| compound | symmetry | theory | result |
|---|---|---|---|
| B2 La1 Ru3 | P6/mmm | r2SCAN meta-GGA | average QTAIM atomic volume of La 18.3 Å3; average QTAIM atomic volume of Ru 15.6 Å3; average QTAIM atomic volume of B 8.2 Å3 |
| Ca12 Sn1 Zn6 | Im-3 | r2SCAN meta-GGA | average QTAIM atomic volume of Ca 18.7 Å3; average QTAIM atomic volume of Zn 43.6 Å3; average QTAIM atomic volume of Sn 69.5 Å3 |
| Ca2 Ge1 P1 Pt6 | Pmmn | r2SCAN meta-GGA | average QTAIM atomic volume of Ca 13.3 Å3; average QTAIM atomic volume of Pt 22.6 Å3; average QTAIM atomic volume of Ge 14.8 Å3; average QTAIM atomic volume of P 13.0 Å3 |
| Sr4Zn | I4/m | r2SCAN meta-GGA | average QTAIM atomic volume of Sr 39.6 Å3; average QTAIM atomic volume of Zn 65.0 Å3 |
| ordered LaIn2.5Ga0.5 | Amm2 | r2SCAN meta-GGA | average QTAIM atomic volume of La 24.7 Å3; average QTAIM atomic volume of In 27.3 Å3; average QTAIM atomic volume of Ga 24.6 Å3 |
| Al1 Cu7 | Fm-3m | r2SCAN meta-GGA | average QTAIM atomic volume of Cu 12.4 Å3; average QTAIM atomic volume of Al 7.1 Å3 |
| Ca1 Cu1 Ir1 O5 | P-1 | r²SCAN+U | average QTAIM atomic volume of Ca 11.6 Å3; average QTAIM atomic volume of Cu 10.0 Å3; average QTAIM atomic volume of Ir 10.7 Å3; average QTAIM atomic volume of O 12.5 Å3 |
| Au2 Ca1 Zn3 | P6/mmm | r2SCAN meta-GGA | average QTAIM atomic volume of Ca 14.3 Å3; average QTAIM atomic volume of Au 25.0 Å3; average QTAIM atomic volume of Zn 16.2 Å3 |
| Br3 Cl6 Cs2 | C2/c | r²SCAN+rVV10 | average QTAIM atomic volume of Cs 37.6 Å3; average QTAIM atomic volume of Br 31.9 Å3; average QTAIM atomic volume of Cl 31.2 Å3 |
| Y2Co2Sn | C2/c | r2SCAN meta-GGA | average QTAIM atomic volume of Y 16.4 Å3; average QTAIM atomic volume of Co 20.2 Å3; average QTAIM atomic volume of Sn 28.3 Å3 |
| Ga2 Ni1 Pt1 | C2/m | r2SCAN meta-GGA | average QTAIM atomic volume of Ni 12.5 Å3; average QTAIM atomic volume of Pt 19.5 Å3; average QTAIM atomic volume of Ga 13.6 Å3 |
| Ag3 Al1 | I4/mmm | r2SCAN meta-GGA | average QTAIM atomic volume of Ag 18.2 Å3; average QTAIM atomic volume of Al 11.9 Å3 |
| Co1 S2 Sb1 | R-3m | r2SCAN meta-GGA | average QTAIM atomic volume of Co 9.1 Å3; average QTAIM atomic volume of Sb 27.4 Å3; average QTAIM atomic volume of S 19.7 Å3 |
| Li2O2 | Immm | r2SCAN meta-GGA | average QTAIM atomic volume of Li 2.9 Å3; average QTAIM atomic volume of O 14.0 Å3 |
| La4CSe3 | P2/c | r²SCAN+rVV10 | average QTAIM atomic volume of La 22.9 Å3; average QTAIM atomic volume of C 22.6 Å3; average QTAIM atomic volume of Se 32.6 Å3 |
| VPd5Cu4 | Pmma | r2SCAN meta-GGA | average QTAIM atomic volume of V 10.0 Å3; average QTAIM atomic volume of Pd 16.1 Å3; average QTAIM atomic volume of Cu 11.1 Å3 |
| As4 V5 | I4/m | r2SCAN meta-GGA | average QTAIM atomic volume of V 10.8 Å3; average QTAIM atomic volume of As 21.4 Å3 |
| Ag2 Sr3 Zn2 | C2/m | r2SCAN meta-GGA | average QTAIM atomic volume of Sr 23.0 Å3; average QTAIM atomic volume of Ag 40.0 Å3; average QTAIM atomic volume of Zn 28.0 Å3 |
| C6H7BrClN | P-1 | r²SCAN+rVV10 | average QTAIM atomic volume of C 10.8 Å3; average QTAIM atomic volume of H 4.8 Å3; average QTAIM atomic volume of N 12.7 Å3; average QTAIM atomic volume of Br 39.5 Å3; average QTAIM atomic volume of Cl 28.3 Å3 |
| Ca5 Ga1 Zn2 | I4/mcm | r2SCAN meta-GGA | average QTAIM atomic volume of Ca 18.0 Å3; average QTAIM atomic volume of Zn 39.8 Å3; average QTAIM atomic volume of Ga 63.3 Å3 |
| ordered TiFe2Ga0.5Al0.5 | P4/mmm | r2SCAN meta-GGA | average QTAIM atomic volume of Ti 9.3 Å3; average QTAIM atomic volume of Fe 15.1 Å3; average QTAIM atomic volume of Ga 13.3 Å3; average QTAIM atomic volume of Al 6.5 Å3 |
| Ca3SbN | P63/mmc | r2SCAN meta-GGA | average QTAIM atomic volume of Ca 15.0 Å3; average QTAIM atomic volume of Sb 57.9 Å3; average QTAIM atomic volume of N 17.6 Å3 |
| Ga2 Ir1 Zn8 | C2/m | r2SCAN meta-GGA | average QTAIM atomic volume of Ir 20.5 Å3; average QTAIM atomic volume of Zn 14.4 Å3; average QTAIM atomic volume of Ga 16.3 Å3 |
| Ca5 Si4 | C2/m | r2SCAN meta-GGA | average QTAIM atomic volume of Ca 15.6 Å3; average QTAIM atomic volume of Si 36.5 Å3 |
| K1 Sc3 Te5 | C2/m | r²SCAN+rVV10 | average QTAIM atomic volume of K 24.6 Å3; average QTAIM atomic volume of Sc 11.8 Å3; average QTAIM atomic volume of Te 44.7 Å3 |
| ErBiCl6 | C2 | r²SCAN+rVV10 | average QTAIM atomic volume of Er 14.2 Å3; average QTAIM atomic volume of Bi 20.2 Å3; average QTAIM atomic volume of Cl 33.4 Å3 |
| Re7 Si6 U4 | Im-3m | r2SCAN meta-GGA | average QTAIM atomic volume of U 17.7 Å3; average QTAIM atomic volume of Re 17.4 Å3; average QTAIM atomic volume of Si 14.2 Å3 |
| Na2MgMn2O6 | C2/m | r²SCAN+U | average QTAIM atomic volume of Na 8.1 Å3; average QTAIM atomic volume of Mg 4.4 Å3; average QTAIM atomic volume of Mn 6.7 Å3; average QTAIM atomic volume of O 14.1 Å3 |
| Co2 Sn7 Y3 | Cmmm | r2SCAN meta-GGA | average QTAIM atomic volume of Y 17.5 Å3; average QTAIM atomic volume of Co 16.2 Å3; average QTAIM atomic volume of Sn 27.2 Å3 |
| Ag1 Pd2 W1 | P4/mmm | r2SCAN meta-GGA | average QTAIM atomic volume of W 14.2 Å3; average QTAIM atomic volume of Pd 15.9 Å3; average QTAIM atomic volume of Ag 16.1 Å3 |
| diindium pentatelluride(II) | - | r²SCAN+rVV10 | average QTAIM atomic volume of In 22.9 Å3; average QTAIM atomic volume of Te 39.8 Å3 |
| Ca2 In1 Rh5 Si2 | P4/mbm | r2SCAN meta-GGA | average QTAIM atomic volume of Ca 12.2 Å3; average QTAIM atomic volume of Rh 20.4 Å3; average QTAIM atomic volume of In 17.8 Å3; average QTAIM atomic volume of Si 10.5 Å3 |